Computed values

Crystal & Space group & Case & Theory & Result & experiment \\
\hline
TaTi$_{2}$C$_{3}$ & #164 & - & r2SCAN & calculated density 8.25 g/cm3; energy relative to the most stable decomposition products 20 meV atom⁻¹; cohesive energy 7.62 eV atom⁻¹; N(E$_{F}$) 0.23 per eV per atom & - \\
AlAgTeS & #9 & - & r2SCAN+rVV10 & calculated density 4.85 g/cm3; energy relative to the most stable decomposition products 61 meV atom⁻¹; cohesive energy 3.74 eV atom⁻¹ & - \\
CoLaGe & #129 & no spin & r2SCAN & calculated density 7.25 g/cm3; cohesive energy 4.72 eV atom⁻¹; N(E$_{F}$) 0.73 per eV per atom & - \\
Au$_{5}$V & #12 & - & r2SCAN & calculated density 16.68 g/cm3; energy relative to the most stable decomposition products 44 meV atom⁻¹; cohesive energy 3.68 eV atom⁻¹; N(E$_{F}$) 0.40 per eV per atom & - \\
Cd$_{2}$BaO$_{3}$ & #71 & - & r2SCAN & calculated density 7.08 g/cm3; energy relative to the most stable decomposition products 20 meV atom⁻¹; cohesive energy 3.88 eV atom⁻¹ & - \\
RuV$_{2}$Ge & #216 & - & r2SCAN & calculated density 8.42 g/cm3; energy relative to the most stable decomposition products 79 meV atom⁻¹; cohesive energy 5.24 eV atom⁻¹; N(E$_{F}$) 0.60 per eV per atom & - \\
MgCu$_{2}$GeSe$_{4}$ & #31 & - & r2SCAN & calculated density 4.95 g/cm3; energy relative to the most stable decomposition products 20 meV atom⁻¹; cohesive energy 3.51 eV atom⁻¹ & - \\
GeV$_{3}$O$_{9}$ & #9 & - & r2SCAN+U & calculated density 3.24 g/cm3; energy relative to the most stable decomposition products 56 meV atom⁻¹ & - \\
PtTeO4 & P42/m & - & r2SCAN & calculated density 6.69 g/cm3; energy relative to the most stable decomposition products 288 meV atom⁻¹; cohesive energy 3.77 eV atom⁻¹ & - \\
Bi$_{4}$O$_{7}$ & #2 & - & r2SCAN+rVV10 & calculated density 9.32 g/cm3; energy relative to the most stable decomposition products -9 meV atom⁻¹; cohesive energy 4.00 eV atom⁻¹ & - \\
Ti$_{4}$N$_{3}$ & #221 & - & r2SCAN & calculated density 5.17 g/cm3; energy relative to the most stable decomposition products 108 meV atom⁻¹; cohesive energy 6.39 eV atom⁻¹; N(E$_{F}$) 0.61 per eV per atom & - \\
GaAlP2 & P-4m2 & - & r2SCAN+rVV10 & calculated density 3.25 g/cm3; energy relative to the most stable decomposition products 4 meV atom⁻¹; cohesive energy 4.09 eV atom⁻¹ & - \\
Zn$_{2}$BaO$_{3}$ & #36 & - & r2SCAN+rVV10 & calculated density 5.95 g/cm3; energy relative to the most stable decomposition products 11 meV atom⁻¹; cohesive energy 4.45 eV atom⁻¹ & - \\
GaY$_{3}$O & #62 & - & r2SCAN & calculated density 5.51 g/cm3; energy relative to the most stable decomposition products 63 meV atom⁻¹; cohesive energy 5.16 eV atom⁻¹; N(E$_{F}$) 0.44 per eV per atom & - \\
SnCaSr & #62 & - & r2SCAN+rVV10 & calculated density 3.95 g/cm3; energy relative to the most stable decomposition products -36 meV atom⁻¹; cohesive energy 3.35 eV atom⁻¹ & - \\
perovskite CrYO$_{3}$ & - & - & r2SCAN & calculated density 5.74 g/cm3; energy relative to the most stable decomposition products -57 meV atom⁻¹; cohesive energy 6.43 eV atom⁻¹ & density 5.746 g/cm³ (perovskite, from unit-cell volume) \\
Ho$_{5}$PS$_{4}$ & #87 & - & r2SCAN & calculated density 7.83 g/cm3; energy relative to the most stable decomposition products 0 meV atom⁻¹; N(E$_{F}$) 0.40 per eV per atom & - \\
CrCuTeO$_{6}$ & #34 & - & r2SCAN+U & calculated density 6.07 g/cm3; energy relative to the most stable decomposition products 47 meV atom⁻¹; N(E$_{F}$) 0.09 per eV per atom & - \\
CaGa2Te4 & Cccm & - & r2SCAN & calculated density 5.13 g/cm3; energy relative to the most stable decomposition products 28 meV atom⁻¹; cohesive energy 3.22 eV atom⁻¹ & - \\
ZnNa$_{2}$SiTe$_{4}$ & #121 & - & r2SCAN+rVV10 & calculated density 4.84 g/cm3; energy relative to the most stable decomposition products 29 meV atom⁻¹; cohesive energy 2.95 eV atom⁻¹ & - \\
ordered Mg$_{0.5}$Zn$_{0.5}$Te$_{0.5}$S$_{0.5}$ & #160 & - & r2SCAN+rVV10 & calculated density 4.06 g/cm3; energy relative to the most stable decomposition products 80 meV atom⁻¹; cohesive energy 3.31 eV atom⁻¹ & - \\
CuGa2AsSe2 & I-4m2 & - & r2SCAN+rVV10 & calculated density 5.51 g/cm3; energy relative to the most stable decomposition products 13 meV atom⁻¹; cohesive energy 3.61 eV atom⁻¹ & - \\
rhombohedral Sb & #166 & - & r2SCAN+rVV10 & calculated density 6.59 g/cm3; energy relative to the most stable decomposition products 0 meV atom⁻¹; cohesive energy 2.80 eV atom⁻¹; N(E$_{F}$) 0.07 per eV per atom & density 6.7 g/cm³ (cast), cohesive energy 262.3 kJ/mol (sublimation enthalpy at 298 K) \\
ZnSr$_{2}$Ge$_{2}$O$_{7}$ & #113 & - & r2SCAN+rVV10 & calculated density 4.71 g/cm3; energy relative to the most stable decomposition products -16 meV atom⁻¹; cohesive energy 5.21 eV atom⁻¹ & - \\
D019 Rh$_{3}$Mo & #194 & - & r2SCAN & calculated density 12.00 g/cm3; energy relative to the most stable decomposition products -45 meV atom⁻¹; cohesive energy 5.73 eV atom⁻¹; N(E$_{F}$) 0.83 per eV per atom & - \\
Au$_{3}$Pd$_{2}$Sr$_{3}$ & #189 & - & r2SCAN & calculated density 9.05 g/cm3; energy relative to the most stable decomposition products 43 meV atom⁻¹; cohesive energy 3.69 eV atom⁻¹; N(E$_{F}$) 0.44 per eV per atom & - \\
AlFeTeO$_{6}$ & #163 & - & r2SCAN+U & calculated density 5.52 g/cm3; energy relative to the most stable decomposition products 70 meV atom⁻¹ & - \\
Bi$_{2}$Ge$_{3}$O$_{9}$ & #176 & - & r2SCAN & calculated density 6.16 g/cm3; energy relative to the most stable decomposition products 21 meV atom⁻¹; cohesive energy 4.63 eV atom⁻¹ & - \\
ZrLu$_{2}$O$_{5}$ & #12 & - & r2SCAN & calculated density 8.19 g/cm3; energy relative to the most stable decomposition products 56 meV atom⁻¹; cohesive energy 7.34 eV atom⁻¹ & - \\
GaY$_{3}$S$_{2}$ & #12 & - & HSE06 & calculated density 4.89 g/cm3; energy relative to the most stable decomposition products 62 meV atom⁻¹ & - \\
1T-ZrTe$_{2}$ & - & - & r2SCAN+D4 & calculated density 6.08 g/cm3; energy relative to the most stable decomposition products -78 meV atom⁻¹; N(E$_{F}$) 0.17 per eV per atom & density 6.38 g/cm³ \\
Mg$_{2}$Ge$_{3}$O$_{8}$ & #212 & - & r2SCAN & calculated density 4.67 g/cm3; energy relative to the most stable decomposition products 47 meV atom⁻¹; cohesive energy 5.09 eV atom⁻¹ & - \\